Calculated properties

1. tetragonal SrIr2In2 (P4/nmm), neutral V_Ir (4-fold site), supercell size: 30 atoms, reference: pure elements: GGA-PBEsol defect formation energy -0.24 eV
2. monoclinic ordered Sc0.125In0.75Al0.125N (C2/m), neutral V_In (site 1 of 3), supercell of 32 atoms: r²SCAN mean outward relaxation of the nearest neighbours around the defect 0.105 Å, maximum change in position of a host atom 0.519 Å
3. rhombohedral Cd4Zn3S5Te2 (R3m), neutral V_S (site 3 of 5), supercell size: 42 atoms, reference: pure elements: r²SCAN defect formation energy 3.04 eV
4. Nb2W3Mo4 (P-3m1), (10-10) surface, 7.7 Å film: r2SCAN+SOC density of states within about 0.2 eV of the Fermi energy 0.772 states/eV per atom
5. (11-20)-oriented trigonal SrMgAu2Zn2 surface (P-3m1), 4.5 Å thick film: GGA-PBEsol density of states within about 0.2 eV of the Fermi energy 0.522 states/eV per atom
6. Hf2Nb2TiC5 (R3m), Zr substituting for Ti, 1 in 4: r2SCAN+rVV10 energy of substitution 0.09 eV
7. La6PAs5 (C2/m): SevenNet-l3i5 (machine-learned potential) E_form -1.61 eV per atom
8. orthorhombic ordered InCl0.25I0.75 (Cmmm), neutral I_Cl, supercell of 32 atoms: r2SCAN-L (remark: doubtful: the cell's symmetry or starting geometry may have kept it from a lower structure) calculated largest energy gap near the Fermi level 1.213 eV, calculated E_LUMO − E_HOMO 1.213 eV